First-principles data

AcBrCl2 (space group Cmcm) by r²SCAN+rVV10 => crystal density 5.57 g/cc, energy above the lowest-energy combination of other phases 4 meV per atom, energy of cohesion 4.75 eV per atom
orthorhombic CuYPbSe$_{2}$S (space group Cmcm) by r²SCAN => crystal density 6.58 g/cc, energy above the lowest-energy combination of other phases 12 meV per atom, energy of cohesion 4.37 eV per atom
rhombohedral KH$_{3}$ClF$_{3}$ (space group R3) by r²SCAN+rVV10 => crystal density 1.79 g/cc, energy above the lowest-energy combination of other phases 24 meV per atom, energy of cohesion 3.32 eV per atom
tetragonal MgNa$_{2}$SiS$_{4}$ (space group I$\bar{4}$2m) by r²SCAN => crystal density 2.33 g/cc, energy above the lowest-energy combination of other phases 41 meV per atom, energy of cohesion 3.82 eV per atom
tetragonal Li-Ti-Ir compound LiTiIr$_{2}$ (space group P4/mmm) by r²SCAN => crystal density 13.56 g/cc, energy above the lowest-energy combination of other phases 90 meV per atom, energy of cohesion 5.75 eV per atom, N(E$_{F}$) 0.50 per eV per atom
trigonal Na$_{2}$LiF$_{3}$ (sodium lithium fluoride) (space group P$\bar{3}$m1) by GGA-PBEsol => crystal density 2.79 g/cc
alpha-UO$_{3}$ (space group P$\bar{3}$m1) by r²SCAN+rVV10 => crystal density 9.37 g/cc, energy above the lowest-energy combination of other phases 39 meV per atom, energy of cohesion 6.84 eV per atom [observed: density 7.3 g/cm³ (α, hexagonal)]
orthorhombic Y-Zr-Tc compound Y$_{2}$ZrTc (space group Pnma) by r²SCAN => crystal density 6.00 g/cc, energy above the lowest-energy combination of other phases 131 meV per atom, energy of cohesion 5.12 eV per atom, N(E$_{F}$) 0.64 per eV per atom
trigonal Sc$_{2}$In$_{4}$O$_{9}$ (scandium indium oxide) (space group P$\bar{3}$c1) by r²SCAN => crystal density 6.18 g/cc, energy above the lowest-energy combination of other phases 41 meV per atom, energy of cohesion 5.36 eV per atom
monoclinic SrS$_{4}$ (strontium sulfide) (space group C2) by r²SCAN => crystal density 2.65 g/cc, energy above the lowest-energy combination of other phases 129 meV per atom
hexagonal NaTaO$_{2}$ (sodium tantalum oxide) (space group P6$_{3}$/mmc) by r²SCAN => crystal density 9.05 g/cc, energy above the lowest-energy combination of other phases 17 meV per atom, energy of cohesion 6.12 eV per atom
K2IrSe6 (space group R-3) by r²SCAN+rVV10 => crystal density 5.41 g/cc, energy above the lowest-energy combination of other phases 36 meV per atom, energy of cohesion 3.50 eV per atom, N(E$_{F}$) 0.34 per eV per atom
orthorhombic ScYS$_{2}$I$_{2}$ (space group Pmm2) by vdW-DF-cx => crystal density 4.01 g/cc, energy above the lowest-energy combination of other phases 28 meV per atom
monoclinic La$_{2}$SiBr$_{2}$ (space group P2$_{1}$/m) by GGA-PBEsol => crystal density 5.57 g/cc, N(E$_{F}$) 0.30 per eV per atom
BiBr (space group Cmcm) by r²SCAN+rVV10 => crystal density 6.80 g/cc, energy of cohesion 2.47 eV per atom, N(E$_{F}$) 0.042 per eV per atom
IrAl3 (space group Pm-3n) by r²SCAN => crystal density 7.88 g/cc, energy above the lowest-energy combination of other phases 70 meV per atom, N(E$_{F}$) 0.14 per eV per atom
tetragonal BeHgGeSe$_{4}$ (space group I$\bar{4}$) by r²SCAN+rVV10 => crystal density 5.97 g/cc, energy above the lowest-energy combination of other phases 21 meV per atom, energy of cohesion 3.24 eV per atom
Cs2NiH6 (space group Fm-3m) by r²SCAN+rVV10 => crystal density 3.36 g/cc, energy above the lowest-energy combination of other phases -77 meV per atom, energy of cohesion 2.55 eV per atom
trigonal Ge$_{2}$Te$_{3}$Br$_{4}$ (space group P$\bar{3}$m1) by rev-vdW-DF2 => crystal density 4.98 g/cc, energy above the lowest-energy combination of other phases 40 meV per atom
tetragonal SrAu$_{2}$Si$_{2}$ (strontium gold silicide) (space group I4/mmm) by GGA-PBEsol => crystal density 8.84 g/cc, N(E$_{F}$) 0.44 per eV per atom
monoclinic PdBr$_{2}$ (palladium bromide) (space group C2/c) by r²SCAN+rVV10 => crystal density 5.50 g/cc, energy above the lowest-energy combination of other phases 21 meV per atom, energy of cohesion 2.85 eV per atom [observed: PdBr2 (P21/c): cohesive energy 2.47 eV per atom (heats of formation); PdBr2 (amorphous): density 5.173 g/cm³ (288 K)]
tetragonal KB$_{5}$C (space group P4/nmm) by r²SCAN => crystal density 2.50 g/cc, energy above the lowest-energy combination of other phases -60 meV per atom, energy of cohesion 5.83 eV per atom
monoclinic LuCCl (space group C2/m) by r²SCAN+rVV10 => crystal density 6.70 g/cc, energy above the lowest-energy combination of other phases 91 meV per atom, energy of cohesion 6.01 eV per atom, N(E$_{F}$) 0.21 per eV per atom
tetragonal Sm$_{2}$HgGe$_{2}$ (samarium mercury germanide) (space group P4/mbm) by r²SCAN => crystal density 9.08 g/cc, N(E$_{F}$) 0.388 per eV per atom